DFT results

BCl5GeH3NSi (P2_1/m, no. 11), under an applied pressure of 1 GPa by r²SCAN+D3(BJ) -> hole effective mass (harmonic mean over directions) 2.264 m₀
brannerite-type O6V2Zn, -2% [001] uniaxial strain by r²SCAN -> hole effective mass (harmonic mean over directions) 1.253 m₀, E_strained − E_unstrained 1.912 meV per atom, σ_uniaxial (tensile > 0) -2.434 GPa
FK3Se (Pm-3m, no. 221) by GGA-PBEsol -> hole effective mass (harmonic mean over directions) 0.795 m₀, VRH shear modulus G 15.78 GPa, VRH Young's modulus 39.16 GPa, C11 56.27 GPa, C12 9.60 GPa
Cu4InGaAl2S8 (Amm2), -2% uniaxial strain along [100] by r²SCAN -> hole effective mass (harmonic mean over directions) 0.590 m₀, E_strained − E_unstrained 2.547 meV per atom, σ_uniaxial (tensile > 0) -2.092 GPa
As3PZn2 (Cmc2_1, no. 36) by r²SCAN -> hole effective mass (harmonic mean over directions) 0.143 m₀
Pb2SeTe, freestanding sheet by rev-vdW-DF2 -> hole effective mass (harmonic mean over directions) 0.138 m₀
Cd2N3Ta (C2/m, no. 12) by GGA-PBEsol (remark: doubtful) -> hole effective mass (harmonic mean over directions) 0.575 m₀
LN-type O3SnZn, biaxial ε_∥ = -0.75%, (11-20) plane by r²SCAN -> hole effective mass (harmonic mean over directions) 2.407 m₀, E_strained − E_unstrained 1.354 meV per atom, mean in-plane stress σ_∥ (positive = tensile) -2.377 GPa
GaLiSe4Sn (Ama2, no. 40) by r²SCAN -> hole effective mass (harmonic mean over directions) 0.791 m₀, energy per atom referenced to the I-4 atomic arrangement 69.90 meV per atom
N2OTaY (P4mm, no. 99) by LDA (remark: doubtful: it relaxed to a cell whose proportions differ from the given one's by over 8%) -> hole effective mass (harmonic mean over directions) 0.396 m₀
Ag3HfNaTe4 (P-43m, no. 215) by GGA-PBEsol -> hole effective mass (harmonic mean over directions) 0.458 m₀, VRH shear modulus G 5.23 GPa, VRH Young's modulus 14.89 GPa, C11 47.69 GPa, C12 25.57 GPa
HgS7Zn6 (R3m, no. 160) by mTASK -> hole effective mass (harmonic mean over directions) 0.677 m₀
GeSe2 (I-42d), +2.4% biaxial strain in the (001) plane, other dimensions held by LAK -> hole effective mass (harmonic mean over directions) 0.582 m₀, E_strained − E_unstrained 3.914 meV per atom, mean in-plane stress σ_∥ (positive = tensile) 0.917 GPa
half-Heusler HfPbPt by AM05 -> hole effective mass (harmonic mean over directions) 0.301 m₀, VRH shear modulus G 59.31 GPa, VRH Young's modulus 156.2 GPa, C11 212.1 GPa, C12 106.8 GPa
Zn7HgSe7Te (P3m1), -1% uniaxial strain along [0001] by GGA-PBEsol (remark: doubtful: the gap is so narrow that the bands may be inverted) -> hole effective mass (harmonic mean over directions) 0.243 m₀
Ca2Ga4O9Sr (R32, no. 155), same cell size and shape as SrCa2In4O9 by r²SCAN (remark: doubtful) -> hole effective mass (harmonic mean over directions) 2.116 m₀